DFT results

Au2Ni3Sn2 (space group R-3m), neutral Ni-on-Au antisite, 28-atom cell / HSE03 / N(E) within ~0.4 eV of EF 0.402 states/eV per atom